Computed values

We ran detailed balance with unit sticking on rev-vdW-DF2 on the CH3F adsorbate on Ir(100) (remark: this method missed its lab check on binding energies) and found that its log10(k_des/s⁻¹) at 200 °C is 12.2, its log10(k_des/s⁻¹) at 300 °C is 12.4 and its log10(k_des/s⁻¹) at 400 °C is 12.6.